Simulation summary

Q: What does DFT (r2SCAN) give for Ti3CoPd2 [P4/mmm]?
A: The volume per atom is 14.9 Å³/atom.

Task: estimate the r2SCAN+rVV10 result for C₂₆H₂₂Cu₃N₈O₁₀ [P1̄, no. 2].
Answer: E_VBM − E_VBM(opposite spin) 0.00 eV and onset of opposite-spin states above the bottom of the conduction band 0.26 eV

Q: What does hybrid DFT (HSE06) give for RbMgAsO4·6H2O [Pmn21]?
A: The calculated minimum vertical gap between the valence and conduction bands is 6.38 eV and the bandgap calculated with spin–orbit coupling (SOC) is 6.32 eV.

Task: estimate the r2SCAN+rVV10 shifted to the HSE06 gap result for Tl2NbOCl5 [I4mm].
Answer: direct optical absorption onset E_onset at 1 μm⁻¹ 3.55 eV, calculated absorption onset relative to the band gap 0.55 eV, direct optical absorption onset E_onset at 10 μm⁻¹ 4.07 eV, α at 589 nm (direct transitions only) 0.00 per μm and η_max of an ideal 0.5 μm thick solar cell (direct transitions only) 1.1 %

Q: What does hybrid DFT (HSE06) give for lanthanum bismuth manganese oxide (La₃BiMn₈O₂₀) [Pm, no. 6]?
A: The calculated minimum vertical gap between the valence and conduction bands is 2.87 eV and the bandgap calculated with spin–orbit coupling (SOC) is 2.82 eV.

Task: estimate the DFT (r2SCAN) result for Mg7Zn2In2 [C2/m].
Answer: calculated E_gap 0.00 eV

Task: estimate the DFT (r2SCAN) result for V6Cr5Ge [Immm].
Answer: mean atoms-in-molecules (AIM) basin volume for V 11.3 Å3, mean atoms-in-molecules (AIM) basin volume for Cr 13.7 Å3 and mean atoms-in-molecules (AIM) basin volume for Ge 17.9 Å3

Q: What does DFT (r2SCAN) give for intermetallic MgHfPdZn [F4̄3m, no. 216]?
A: The Hf–Pd nearest-neighbor distance is 2.80 Å, the Mg–Pd nearest-neighbor distance is 2.80 Å and the Mg–Zn nearest-neighbor distance is 2.80 Å.